Within PET-OMat-S+D3(BJ) (machine-learned potential), monoclinic rubidium palladium platinum carbide (Rb4PdPtC4) (C2/m) is found to have a shear modulus (Hill average) of 16.23 GPa, a Young's modulus (Hill average) of 42.44 GPa, a highest zone-centre vibration of the computed cell of 1813 cm⁻¹, an energy of mixing from Rb2PdC2 and Rb2PtC2 in the P-3m1 structure of 0.376 meV/atom, a Poisson's ratio (Hill average) of 0.307 and a longitudinal speed of sound in a polycrystal of 3.643 km/s.

cubic aluminum gallium arsenide (Al3GaAs4) (Pm-3m) was studied in GFN1-xTB (tight binding), where its shear modulus (Hill average) equals 30.37 GPa, its Young's modulus (Hill average) equals 81.36 GPa, its energy of mixing from AlAs and GaAs in the Fm-3m structure equals -9.183 meV/atom, its Poisson's ratio (Hill average) equals 0.339, its longitudinal speed of sound in a polycrystal equals 4.797 km/s and its transverse speed of sound in a polycrystal equals 2.365 km/s.

In3PAsSb (Cm) was studied in PBE, where its shear modulus (Hill average) equals 24.28 GPa, its Young's modulus (Hill average) equals 62.13 GPa, its Poisson's ratio (Hill average) equals 0.279 and its Vickers hardness (empirical estimate) equals 3.667 GPa.

orthorhombic barium strontium hafnium oxide (BaSrHf2O6) (Cmmm) was studied in SevenNet-0+D3(BJ) (machine-learned potential), where its shear modulus (Hill average) equals 99.04 GPa, its Young's modulus (Hill average) equals 248.3 GPa, its highest zone-centre vibration of the computed cell equals 793.1 cm⁻¹, its Poisson's ratio (Hill average) equals 0.253, its longitudinal speed of sound in a polycrystal equals 6.158 km/s and its transverse speed of sound in a polycrystal equals 3.539 km/s.